First-principles data

Formula & Space group & Theory & Remark & Result \\
\hline
UBr4Cl & P-1 & r2SCAN+rVV10 & - & sizes of spin moments (with spin-orbit coupling, U) 1.03 μB \\
cubic intermetallic Rh$_2$ZnGa & Fm$\bar{3}$m & r2SCAN & - & mean Bader charge (Rh) -0.58 e; mean Bader charge (Zn) 0.51 e; mean Bader charge (Ga) 0.64 e \\
NiV2Te2O10 & P-1 & r2SCAN+U & - & mean Bader basin volume (Ni) 8.8 Å³; mean Bader basin volume (V) 6.5 Å³; mean Bader basin volume (Te) 16.2 Å³; mean Bader basin volume (O) 12.5 Å³ \\
tetragonal plutonium tantalum oxide PuTa$_4$O$_{12}$ & I4/mmm & r2SCAN & - & nearest neighbours (Ta–O) 1.94 Å; nearest neighbours (Pu–O) 2.39 Å \\
V3SiS6 & P63/mcm & r2SCAN & - & electrons per atom (filled shells, Si 3p) 2.2; electrons per atom (filled shells, V 3d) 3.9; band centre from the valence band top (filled shells, V 3d) -2.30 eV; electrons per atom (filled shells, S 3p) 4.5; band centre from the valence band top (filled shells, S 3p) -4.18 eV \\
tetragonal Ca$_2$Pt$_4$Ge$_3$Si & P$\bar{4}$m2 & r2SCAN & elastically unstable & density 9.97 g/cm³ \\
hexagonal lanthanum palladium indium germanide La$_7$Pd$_5$In$_6$Ge$_3$ & P$\bar{6}$ & r2SCAN & - & electrons per atom (filled shells, La 5d) 2.1; band centre from the Fermi level (filled shells, La 5d) -2.22 eV; electrons per atom (filled shells, La 4f) 0.2; band centre from the Fermi level (filled shells, La 4f) -1.63 eV; electrons per atom (filled shells, Pd 4d) 9.2; band centre from the Fermi level (filled shells, Pd 4d) -3.39 eV \\
Lu5In3 & P63/mcm & r2SCAN & - & permittivity at 633 nm (ε1) -2.7; permittivity at 633 nm (ε2) 19 \\
hexagonal thulium silver silicide TmAgSi & P$\bar{6}$2m & r2SCAN & - & energy of formation -0.64 eV/atom \\
Sr4CaGe3 & I4/mcm & r2SCAN & - & energy of formation -0.69 eV/atom \\
Cs3SrPb2F9 & P-3m1 & r2SCAN & - & energy above hull 16 meV/atom; cohesive energy 4.18 eV/atom; density 5.33 g/cm³; formation energy with spin-orbit coupling -2.970 eV/atom \\
monoclinic calcium magnesium titanium oxide CaMgTi$_2$O$_6$ & C2/c & r2SCAN & - & bulk modulus 80 GPa \\